- zinc-blende AlP (F-43m): GW (G₀W₀@PBE) computed lowest direct bandgap 4.032 eV [experiment: smallest direct gap = 3.63 eV (zincblende, at zone centre, extrapolated to 0 K)]
- RbFeTe₂ (C2/c): r2SCAN magnetization M 0.00 μB/atom